## ordered Mg₀.₅Zn₀.₅O (#26)
RPBE results
V/N: 13 Å^3/atom

## Al₂C₃Zr₅ (#166), -3% uniaxial strain along [11-20]
PBEsol results
V/N: 16 Å^3/atom

## F₄MnNi (#115)
PBE+U results
largest on-site spin moment: 4.680 Bohr magnetons

## Ag₂K₃O₂Rb₃ (#115)
PBE results
remark: doubtful: the gap is so narrow that the bands may be inverted
harmonic mean of the directional hole effective masses: 1.117 m_0

## Mn₃Te₃Tl (#176)
LDA results
net magnetic moment μ: 0.4 μB/atom

## CaCu5-type LaNi5 (P6/mmm), +3% biaxial strain in the (11-20) plane
vdW-DF-C09 results
density of states within about 0.2 eV of the Fermi energy: 1.200 states/eV per atom

## BaO₆SrZr₂ (#123), +3.6% biaxial strain in the (001) plane, other dimensions held
PBEsol results
mean NN distance: 2.294 angstrom
shortest Zr–neighbor distance in the first coordination shell: 2.080 angstrom
first-shell Zr bond distance (max.): 2.156 angstrom

## CdI2-type FeI₂, -4.5% biaxial strain in the (0001) plane
rev-vdW-DF2 results
largest on-site spin moment: 3.286 Bohr magnetons
strain energy Es: 27.99 meV/atom
mean in-plane stress σ∥ (positive = tensile): -3.567 GPa
experimental value: unstrained FeI2 (CdI2 type, P-3m1): ordered moment = 3.7 μB (for Fe)

## Lu2TaNbO8 (C2)
PBE results
V/N: 12 Å^3/atom

## Cd₃Pd₃Sb₂ (#6), +3% biaxial strain in the (010) plane, other dimensions held
PBEsol results
DOS at the Fermi level: 0.448 states/eV per atom
strain energy Es: 18.10 meV/atom
mean in-plane stress σ∥ (positive = tensile): 4.647 GPa

## CaZnO2 (P3m1)
LDA results
C33: 133.6 GPa
C44: 18.55 GPa
VRH Poisson's ratio: 0.404
longitudinal wave velocity of the polycrystalline aggregate: 5.834 km s⁻¹
transverse elastic wave velocity in the polycrystal: 2.342 km s⁻¹
Debye temperature derived from elastic moduli: 328.1 K

## InN (#194)
PET-OMAD-S (machine-learned potential) results
bulk modulus B: 162 GPa
experimental value: InN (wurtzite, P63mc): bulk modulus = 139 GPa (X-ray)

## Al₂CoIr (#123)
PBEsol results
ρ_calc: 10.26 g/cm^3
mean NN distance: 2.498 angstrom
unit cell dimension a: 2.922 angstrom
lattice constant c: 5.787 angstrom
mean bond length between the Ir site and its 8 nearest neighbours: 2.575 angstrom

## anatase-type O₂Zr
PBE results
conduction-band effective mass: 0.64 m_0

## MoSe2, sheet
PBE0@PBE results
VBM depth below vacuum: 5.8 eV

## CoCuSn (P63/mmc)
PBEsol results
ρ_calc: 9.641 g/cm^3
mean NN distance: 2.521 angstrom
unit cell dimension a: 4.239 angstrom
lattice constant c: 5.340 angstrom
mean bond length between the Sn site and its 11 nearest neighbours: 2.673 angstrom

## NbO₄Zr (#115)
PBEsol results
density of states within about 0.2 eV of the Fermi energy: 0.628 states/eV per atom

## BiSbTe₃ (#156), +1.5% uniaxial strain along [11-20]
r2SCAN+D3(BJ) results
V/N: 34 Å^3/atom

## tetragonal Br₆K₂Sn (#128), -1.2% biaxial strain in the (001) plane
PBE+D3 results
calculated band gap: 1.2 eV

## cubic Laves phase V₂Zr
r2SCAN results
ΔEf: 0.1 eV/atom

## Ge2PdNiSi4 (Pm)
PBE results
ρ_calc: 5.207 g/cm^3
mean NN distance: 2.386 angstrom
unit cell dimension a: 5.480 angstrom
unit-cell edge length b: 3.481 angstrom
lattice constant c: 7.067 angstrom
β (conventional cell): 90.41 degrees

## CdNiO₂ (#166), -1.2% biaxial strain in the (0001) plane
PBE results
net magnetic moment μ: 0.0 μB/atom

## PtSc₂Zn (#225)
PBE results
V/N: 18 Å^3/atom

## ordered Hf₀.₅Ti₀.₅Ge (#51)
PBEsol results
first-shell Hf bond distance (max.): 3.102 angstrom